| Compound | Space group | Case | Theory | Remark | Substitution energy [eV] |
|---|---|---|---|---|---|
| Ga2AlAs3 | P1 | Ge substituting for Al (site 1 of 2), 1 in 4 | DFT (r2SCAN) | doubtful: it includes the strain energy of another functional's geometry | 1.95 |
| CdGa₂PdSr | Cmme | Au dopant on a Cd site (Au_Cd), 1 in 6 | DFT-PBEsol | - | -0.46 |
| BiGaIn₂P₂ | P3m1 | Si dopant on a Bi site (Si_Bi), 1 in 4 | vdW-DF-cx | doubtful: it includes the strain energy of another functional's geometry | -0.06 |
| Pt₂Se₆Zr | P-3m1 | P dopant on a Se site (P_Se) (site 2 of 3), 1 in 24 | rev-vdW-DF2 | - | 0.55 |
| tantalum diselenide (TaSe₂) | P6₃/mmc | Bi dopant on a Ta site (Bi_Ta), 1 in 8 | DFT (LDA) | - | 3.61 |
| TaW3C4 | Pmm2 | Se substituting for C (next to 2 Ta and 4 W), 1 in 16 | DFT-PBE | doubtful: it includes the strain energy of another functional's geometry | 2.53 |
| Mo3Sb7 | Im-3m | Ge substituting for Sb (7-fold site), 1 in 28 | DFT (LDA) | doubtful: it includes the strain energy of another functional's geometry | 0.56 |
| MgS₃Zn₂ | P3m1 | Te dopant on a S site (Te_S) (site 5 of 6), 1 in 24 | DFT-PBEsol | - | 1.89 |
| ordered Mg₀.₄Zn₀.₆O | R3m | Al dopant on a Zn site (Al_Zn) (site 2 of 3), 1 in 9 | BLYP | doubtful: it includes the strain energy of another functional's geometry | -2.46 |
| Hf2ZrS3Se3 | P3m1 | Cl substituting for S (site 3 of 3), 1 in 12 | PBE+D3(BJ) | - | 0.03 |
| ordered Cd₀.₅Zn₀.₅S | R3m | Ga dopant on a Zn site (Ga_Zn) (site 2 of 2), 1 in 8 | DFT (LDA) | doubtful: it includes the strain energy of another functional's geometry | 1.20 |
| TiZrNTe2 | - | Sb substituting for Zr in a sheet, 1 in 7 | DFT-PBEsol | - | 4.82 |
| ordered SnS₁.₅Se₀.₅ | Ima2 | Ga dopant on a Sn site (Ga_Sn) (next to 4 S and 2 Se), 1 in 8 | PET-OMat-S (machine-learned potential) | - | 0.43 |
| W2B | I4/mcm | V substituting for W, 1 in 16 | DFT (r2SCAN) | - | -0.81 |
| orthorhombic perovskite barium titanate | - | F dopant on an O site (F_O) (next to 2 Ti), 1 in 18 | DFT-PBE | - | -0.33 |
| B1 lead sulfide | - | Se dopant on a S site (Se_S), 1 in 16 | rev-vdW-DF2 | - | 0.27 |
| ordered W₀.₂₅Mo₀.₇₅N | P-3m1 | P dopant on a N site (P_N) (next to 6 Mo), 1 in 16 | DFT-PBEsol | - | 1.97 |
| InGaAlN3 | P3m1 | Si substituting for Al, 1 in 4 | revPBE+D3(BJ) | doubtful: it includes the strain energy of another functional's geometry | 1.58 |
| LiPd2Tl | I4/mmm | Pb substituting for Tl, 1 in 8 | LAK | doubtful: it includes the strain energy of another functional's geometry | -0.21 |
| lithium aluminide (LiAl) | I4₁/amd | Ga dopant on a Li site (Ga_Li), under -0.75% of biaxial strain in the (001) plane, 1 in 16 | DFT (LDA) | doubtful: it includes the strain energy of another functional's geometry | 0.74 |
| indium oxide (In₂O₃) | R3m | Ce dopant on an In site (Ce_In) (5-fold site), 1 in 14 | DFT-PBEsol | - | -4.02 |
| ordered Ga₀.₆Al₀.₄As | R3m | Se dopant on an As site (Se_As) (site 1 of 5), 1 in 20 | revPBE+D3(BJ) | doubtful: it includes the strain energy of another functional's geometry | 0.37 |
| Sn2Si3C2Ge3 | P1 | In substituting for Sn (site 1 of 2), 1 in 6 | SevenNet-l3i5 (machine-learned potential) | doubtful: it relaxed to a cell whose proportions differ from the given one's by over 8% | -0.07 |
| ordered Hf₀.₂Ti₀.₈N | R-3m | O dopant on a N site (O_N) (site 2 of 3), 1 in 20 | SevenNet-l3i5 (machine-learned potential) | - | -1.33 |